First-principles data

Formula; Symmetry; Theory; Remark; Result
gas-phase dissociative ionization e⁻ + MoO2Cl2(NHMe2) → MoO2Cl2⁺ + HNMe2 + 2 e⁻; -; ωB97M-V//ωB97X-D3(BJ); not checked against measurements; thermodynamic threshold (T = 0 K) 12.60 eV
rhombohedral platinum tribromide; R3̄, No. 148; RPBE//rev-vdW-DF2; not checked against measurements; formation energy (from solid Pt and Br₂ gas) -0.22 eV atom⁻¹